DFT results

At the r2SCAN+rVV10 level, a substitutional Ga impurity at the Si site in LaMn2BSi2 (P4/mmm, No. 123) (1 in every 8 substituted) shows an average DOS within approximately ±0.4 eV of the Fermi level of 0.341 states/eV per atom, a spin polarisation in the vicinity of the Fermi level of -5.97 %, a total spin moment ms of the cell of 21.43 Bohr magnetons and a maximum local spin moment of 2.844 Bohr magnetons.

At the DFT (PBEsol) level, the (100) SrFeB surface (P4/nmm, No. 129) (film thickness 5.5 Å) shows an average DOS within approximately ±0.2 eV of the Fermi level of 0.931 states/eV per atom, a spin polarisation in the vicinity of the Fermi level of -33.88 % and a maximum local spin moment of 0.935 Bohr magnetons.

According to r2SCAN+SOC, the (001) Li2AuSn2 surface (I41/amd, No. 141) (film thickness 9.8 Å) (remark: doubtful) has an average DOS within approximately ±0.2 eV of the Fermi level of 0.463 states/eV per atom.

At the r2SCAN meta-GGA level, a substitutional Co impurity at the Cu site in PdCu2In (P4/mmm, No. 123) (1 in every 16 substituted) shows an average DOS within approximately ±0.4 eV of the Fermi level of 0.356 states/eV per atom, a spin polarisation in the vicinity of the Fermi level of -1.67 %, a total spin moment ms of the cell of 1.693 Bohr magnetons and a maximum local spin moment of 1.847 Bohr magnetons.